MACE-MPA-0 (machine-learned potential) run on ZnMg5Ca8 (space group Cmmm) finished: shear sound speed (polycrystalline) = 2.604 km/s, Debye temperature from elastic constants = 271.0 K
HSE06 run on Ga3Ir3TiHf2Ca3 (space group Imm2) finished: shear sound speed (polycrystalline) = 2.326 km/s, Debye temperature from elastic constants = 299.4 K
PET-MAD-S 1.6 (machine-learned potential) run on Hg4Mg2SeS5 (space group P1) finished: shear sound speed (polycrystalline) = 1.573 km/s, Debye temperature from elastic constants = 179.4 K
MACE-MPA-0 (machine-learned potential) run on InAl4Cu3Ni2 (space group Cm) finished: shear sound speed (polycrystalline) = 2.930 km/s, Debye temperature from elastic constants = 401.5 K
PBEsol run on VSc2AsO8 (space group I-4m2) finished: shear sound speed (polycrystalline) = 3.822 km/s, Debye temperature from elastic constants = 563.3 K
PBEsol run on Ni3Pt2Co (space group P-3m1) finished: shear sound speed (polycrystalline) = 2.862 km/s, Debye temperature from elastic constants = 412.0 K
PBEsol run on Ga5N2P3 (space group Imm2) finished: shear sound speed (polycrystalline) = 3.634 km/s, Debye temperature from elastic constants = 475.0 K
PBEsol run on Ni2CoV2Si4 (space group P3m1) finished: shear sound speed (polycrystalline) = 3.502 km/s, Debye temperature from elastic constants = 494.8 K
Stillinger-Weber (force field) run on Hg6Zn3Cd3Se4Te8 (space group C2) finished: shear sound speed (polycrystalline) = 1.638 km/s, Debye temperature from elastic constants = 175.4 K
Stillinger-Weber (force field) run on Hg2Zn7CdS4Se6 (space group Cm) finished: shear sound speed (polycrystalline) = 2.282 km/s, Debye temperature from elastic constants = 267.5 K
SevenNet-l3i5+D3(BJ) (machine-learned potential) run on Cu2CaSr3Sb2 (space group P-4m2) finished: shear sound speed (polycrystalline) = 1.622 km/s, Debye temperature from elastic constants = 179.2 K
PET-OMat-S (machine-learned potential) run on Pt4Se3S (space group P-1) finished: shear sound speed (polycrystalline) = 1.848 km/s, Debye temperature from elastic constants = 229.9 K
PET-OMat-S (machine-learned potential) run on RhIr3Ta12 (space group Fm-3) finished: shear sound speed (polycrystalline) = 2.401 km/s, Debye temperature from elastic constants = 309.3 K
PET-OMAD-S (machine-learned potential) run on Zn4SnPbTe8 (space group Amm2) finished: shear sound speed (polycrystalline) = 1.631 km/s, Debye temperature from elastic constants = 172.8 K
PET-OMat-S (machine-learned potential) run on Sn4Mn4YLa2 (space group Immm) (remark: not the ground state) finished: shear sound speed (polycrystalline) = 2.146 km/s, Debye temperature from elastic constants = 248.2 K
PET-OMat-S (machine-learned potential) run on ScYK2Te8 (space group P422) finished: shear sound speed (polycrystalline) = 1.750 km/s, Debye temperature from elastic constants = 178.7 K
PBEsol run on Pb5CdS6 (space group C2/m) finished: shear sound speed (polycrystalline) = 1.939 km/s, Debye temperature from elastic constants = 221.3 K
SevenNet-l3i5 (machine-learned potential) run on InAu2Ag3 (space group P1) finished: shear sound speed (polycrystalline) = 0.997 km/s, Debye temperature from elastic constants = 127.3 K
MACE-MPA-0+D3(BJ) (machine-learned potential) run on Cd2Mg2Te3S (space group Cm) finished: shear sound speed (polycrystalline) = 1.675 km/s, Debye temperature from elastic constants = 178.2 K
PET-OMAD-S (machine-learned potential) run on Ba6Se3S2 (space group C2) finished: shear sound speed (polycrystalline) = 2.107 km/s, Debye temperature from elastic constants = 210.3 K
PBEsol run on Pt2NiIrSc2 (space group C2/m) finished: shear sound speed (polycrystalline) = 2.637 km/s, Debye temperature from elastic constants = 349.5 K
r2SCAN run on SnAl4SiTe2 (space group I-4) finished: shear sound speed (polycrystalline) = 2.812 km/s, Debye temperature from elastic constants = 305.4 K
PET-MAD-S 1.6 (machine-learned potential) run on Ru2TiHf7 (space group P1) finished: shear sound speed (polycrystalline) = 2.067 km/s, Debye temperature from elastic constants = 254.8 K
PBEsol run on LiCsTeBr5Cl (space group P1) finished: shear sound speed (polycrystalline) = 1.126 km/s, Debye temperature from elastic constants = 113.1 K